DFT results

crystal & symmetry & functional & γ [mJ/(mol K²)] \\
\hline
YScB4 & Pmmm & PBEsol with the coupling to phonons & 6.43 \\
tetragonal HfSb$_2$ & No. 129 & PBEsol with the coupling to phonons & 4.38 \\
orthorhombic SrAg$_2$In & No. 51 & PBEsol with the coupling to phonons & 6.04 \\
trigonal Re$_3$B$_2$ & No. 164 & PBEsol with the coupling to phonons & 9.58 \\
Ra2PbBi2 & Immm & PBEsol with the coupling to phonons & 11.51 \\
Nb4W & Fmmm & PBEsol with the coupling to phonons & 24.77 \\
cubic ScNi & No. 221 & PBEsol with the coupling to phonons & 3.99 \\
tetragonal Ba$_2$CuS$_2$Br$_2$ & No. 139 & PBEsol with the coupling to phonons & 3.60 \\
hexagonal TaWSe$_2$S$_2$ & No. 187 & PBEsol with the coupling to phonons & 12.49 \\
RbAgF3 & I4/mcm & PBEsol with the coupling to phonons & 3.86 \\
tetragonal MoReRh$_2$ & No. 123 & PBEsol with the coupling to phonons & 12.93 \\
orthorhombic CaRhGe$_2$ & No. 63 & PBEsol with the coupling to phonons & 7.78 \\